Simulation summary

OFR2 gives Sc2BiO2 in I4/mmm a DOS within ~0.4 eV of E_F of 0.124 states/eV per atom. HSE06 gives PdAl₂ in Pnma a DOS within ~0.4 eV of E_F of 0.189 states/eV per atom. LDA predicts that a neutral Ni vacancy (site 2 of 3) in PdNi3Se6 in R3 (30-atom cell) has a DOS within ~0.4 eV of E_F of 0.609 states/eV per atom. r2SCAN predicts that a neutral oxygen interstitial defect (Oᵢ) in CaRhNiSi₂ in I4̄m2 (25-atom host supercell) has a DOS within ~0.4 eV of E_F of 0.476 states/eV per atom. rVV10 gives Ge₁₄Sb₂Se₁₉ in R3 (distant pair) a DOS within ~0.4 eV of E_F of 0.407 states/eV per atom. HISS gives Ir substituting for Rh in Hf3Rh2Co in P4/mmm (25% Ir) a DOS within ~0.4 eV of E_F of 0.369 states/eV per atom, a degree of spin polarisation around E_F of 51.62 %, a total spin moment m_s of the cell of 5.338 μ_B and a maximum site-projected spin moment of 1.847 μ_B. OFR2 predicts that a neutral vacant barium site (Va_Ba) (next to 10 Ga and 2 Sn) in Ba₂Ga₃Sn in Pmm2 (24-atom host supercell) has a DOS within ~0.4 eV of E_F of 0.434 states/eV per atom. PBEsol predicts that antimony substituting for bismuth (Sb_Bi) in Cu₂BiO₄ in C2/c (site fraction 1/4) (remark: doubtful: it relaxed to a cell whose proportions differ from the given one's by over 8%) has a DOS within ~0.4 eV of E_F of 0.455 states/eV per atom, a degree of spin polarisation around E_F of 4.54 %, a total spin moment m_s of the cell of 2.127 μ_B and a maximum site-projected spin moment of 0.317 μ_B. HSE06 gives a neutral Ni vacancy in Ni3Ga7 in Im-3m (40-atom cell) a DOS within ~0.4 eV of E_F of 0.185 states/eV per atom. r2SCAN predicts that neutral yttrium on the lanthanum site (Y_La) in LaYBi₂ in R3̄m (28-atom host supercell) has a DOS within ~0.4 eV of E_F of 0.124 states/eV per atom. LDA gives ruthenium substituting for chromium (Ru_Cr) in CrIr₃ in Pm3̄m (site fraction 1/8) a DOS within ~0.4 eV of E_F of 0.869 states/eV per atom, a degree of spin polarisation around E_F of 22.22 % and a maximum site-projected spin moment of 1.545 μ_B. SOGGA gives Sc₂PdGa₃ in P6₃/mmc a DOS within ~0.4 eV of E_F of 0.779 states/eV per atom. PBEsol gives a neutral Nb vacancy (site 2 of 3) in TaNb5C3 in R3 (36-atom cell) a DOS within ~0.4 eV of E_F of 0.563 states/eV per atom. r2SCAN+D3(BJ) predicts that zinc substituting for indium (Zn_In) in Ba₂InReO₆ in Fm3̄m (site fraction 1/4) has a DOS within ~0.4 eV of E_F of 0.313 states/eV per atom, a degree of spin polarisation around E_F of 99.76 %, a total spin moment m_s of the cell of 7 μ_B and a maximum site-projected spin moment of 0.967 μ_B. WC predicts that Sc4GeAsTe2 in P2/m has a DOS within ~0.4 eV of E_F of 0.362 states/eV per atom. HSE12s predicts that O substituting for N in Ca4Sn2N in I41/amd (1 in 4) has a DOS within ~0.4 eV of E_F of 0.405 states/eV per atom. HSE06 predicts that a neutral vacant silver site (Va_Ag) in YScAgIn in F4̄3m (32-atom host supercell) has a DOS within ~0.4 eV of E_F of 0.517 states/eV per atom. r2SCAN predicts that gallium substituting for zinc (Ga_Zn) (site 2 of 2) in ordered Mg₀.₂Zn₀.₈Rh in P4/mmm (site fraction 1/16) (remark: doubtful: the average over energy may be far from the value at the Fermi level itself, and can even change the other way) has a DOS within ~0.4 eV of E_F of 0.659 states/eV per atom. HSE06 gives Ta₁₂MoW₅ in P1̄ (distant pair) a DOS within ~0.4 eV of E_F of 0.797 states/eV per atom. LDA predicts that neutral germanium on the silicon site (Ge_Si) in Sr₂AgGeSi₂ in Fmmm (24-atom host supercell) has a DOS within ~0.4 eV of E_F of 0.241 states/eV per atom. r2SCAN gives γ-vanadium dihydride in Fm3̄m a DOS within ~0.4 eV of E_F of 0.499 states/eV per atom. MS-PBEl predicts that cadmium substituting for indium (Cd_In) in Pu₂Pt₂In in P4/mbm (site fraction 1/6) (remark: not the ground state) has a DOS within ~0.4 eV of E_F of 2.620 states/eV per atom, a degree of spin polarisation around E_F of 79.37 %, a total spin moment m_s of the cell of 62.39 μ_B and a maximum site-projected spin moment of 5.071 μ_B. r2SCAN predicts that In substituting for W in TiW2NbSe8 in P-6m2 (25% In) has a DOS within ~0.4 eV of E_F of 0.379 states/eV per atom. PBEsol predicts that Na substituting for Ta in TaSi2 in P3212 (1 in 9) has a DOS within ~0.4 eV of E_F of 0.285 states/eV per atom. PBEsol gives lead substituting for germanium (Pb_Ge) (site 2 of 2) in Sr₂AuGe₃ in Fmmm (site fraction 1/12) a DOS within ~0.4 eV of E_F of 0.289 states/eV per atom. vdW-DF3-opt1 predicts that cadmium substituting for gold (Cd_Au) in RhNiAuIn in F4̄3m (site fraction 1/8) has a DOS within ~0.4 eV of E_F of 0.580 states/eV per atom. optPBE-vdW gives a neutral hydrogen interstitial defect (Hᵢ) in Cu₆InSi in Pmm2 (32-atom host supercell) a DOS within ~0.4 eV of E_F of 0.265 states/eV per atom. BEEF-vdW gives manganese substituting for nickel (Mn_Ni) in Ni₄Cu₅ in I4/mmm (site fraction 1/12) a DOS within ~0.4 eV of E_F of 0.925 states/eV per atom, a degree of spin polarisation around E_F of -14.42 %, a total spin moment m_s of the cell of 5.503 μ_B and a maximum site-projected spin moment of 3.436 μ_B. PBEsol predicts that a neutral B interstitial in CoNi7 in Fm-3m (32-atom cell) has a DOS within ~0.4 eV of E_F of 1.370 states/eV per atom, a degree of spin polarisation around E_F of -64.61 %, a total spin moment m_s of the cell of 22.05 μ_B and a maximum site-projected spin moment of 1.718 μ_B. PBEsol gives zinc substituting for silver (Zn_Ag) in PtAg₃ in Pm3̄m (site fraction 1/24) a DOS within ~0.4 eV of E_F of 0.308 states/eV per atom. HSE06 gives a neutral W-on-Ta antisite (next to 9 Ta and 5 W) in Ta4W3 in I4/mmm (35-atom cell) a DOS within ~0.4 eV of E_F of 0.673 states/eV per atom. HSE06 predicts that neutral molybdenum on the niobium site (Mo_Nb) in NbMoO₄ in I4̄m2 (30-atom host supercell) (remark: doubtful: the run may have ended in a false, metastable or unconverged electronic or spin state) has a DOS within ~0.4 eV of E_F of 0.236 states/eV per atom.